DFT results

silicon carbide (space group P6₃mc), one P atom in place of Si at a (4,4) stacking fault (quadruple Shockley type) on the (0001) plane, 4H polytype, Zhdanov numbers counted towards the Si face, charge +1; HSE06 on r2SCAN geometries (VASP) (remark: not checked against measurements; uncertain by about 0.01 eV from the potential step across the fault); energy change on moving the guest from a bulk cubic site on its lower-energy side of the polar fault to the site nearest the fault plane (negative if bound): 0.174 eV; energy change on moving the guest from a bulk cubic site on its lower-energy side of the polar fault to the lowest-energy site near the fault (negative if bound): 0.099 eV
ruthenium (space group P6₃/mmc), Ta solute atom at an Ru lattice site, coherent TB on (101̄2),; RPBE on r2SCAN geometries (remark: not checked against measurements); segregation energy E_seg at the fault-plane site with the smaller atomic volume, negative if segregation is favourable: 0.108 eV; minimum segregation energy among sites near the fault, negative if attractive: -0.502 eV